Calculations on BeCu2Se4Si (I-42m) (at 300 K) with DFT (r2SCAN) yield a median phonon MFP for thermal transport of 110 nm, a median heat-carrier speed of 2.5 km s⁻¹ and a median heat-carrier lifetime of 42 ps.
Calculations on conduction-band electrons in Al2BaO8Si2 (P-3) with r2SCAN + SOC yield a Seebeck coefficient (1e+18 cm⁻³ doping, 600 K) of -494 μV K⁻¹, a Seebeck coefficient (1e+19 cm⁻³ doping, 600 K) of -298 μV K⁻¹ and a Seebeck coefficient (1e+20 cm⁻³ doping, 600 K) of -124 μV K⁻¹.
With DFT (r2SCAN), we obtain for ScGeSe (P4/nmm) a ρa(300 K) of 17 μΩ·cm and an electrical resistivity along the c axis at 300 K of 290 μΩ·cm.
With r2SCAN+U, we obtain for the barium chromium hafnium oxide Ba3CrHf2O9 (C2/m) a phonon free energy Fph(50 K) of 55 meV/atom, a phonon free energy Fph(100 K) of 53 meV/atom, a phonon free energy Fph(200 K) of 42 meV/atom, a phonon free energy Fph(298 K) of 22 meV/atom, a phonon free energy Fph(600 K) of -78 meV/atom and a phonon free energy Fph(1000 K) of -267 meV/atom.